compound & space group & functional & bulk modulus [GPa] \\
\hline
SrCd4Se2S3 & Immm & PBEsol & 69 \\
CuMg2Zr & I4/mmm & PBEsol & 72 \\
AgAuTi4 & Cmmm & HSE06 & 138 \\
MoZr3Nb2N6 & P-6m2 & PBEsol & 301 \\
Ge4NiPt3Ti4 & R3m & PBEsol & 164 \\
B2In2NSb3 & P3m1 & PET-OMAD-S (machine-learned potential) & 63 \\
Au2Sn2Sr & P21/m & PBEsol & 72 \\
IrPtW2 & Pmm2 & PET-OMat-S (machine-learned potential) & 297 \\